DFT results

With PET-MAD-S 1.6+D3(BJ) (machine-learned potential), we obtain for In<sub>3</sub>Ga<sub>3</sub>S<sub>2</sub>Te<sub>4</sub> in Cm a formation enthalpy of -0.50 eV/atom.
With rVV10, we obtain for a neutral Se-on-Te antisite (next to 3 Pt) in ZrPt2Se4Te2 in P3m1 (36-atom cell, from the pure elements) a defect formation enthalpy ΔH<sub>f</sub> of -0.08 eV.